Computed values

[HSE03] tetragonal HfFePd₆ (space group P4/mmm, #123) (remark: not the ground state): calculated band gap = 0.0 eV
[MS1] rhombohedral AuSbO₂ (space group R3̄m, #166), ε_biax = -2% in the (0001) plane: V/N = 17 Å^3/atom
[DFT-r2SCAN] cubic LiPt₂ (space group Fd3̄m, #227) (remark: doubtful): DOS within ~0.2 eV of E_F = 0.367 states/eV per atom
[MACE-MPA-0 (machine-learned potential)] trigonal Zn₂InSb₂ (space group P3̄m1, #164): formation energy = 0.0 eV atom⁻¹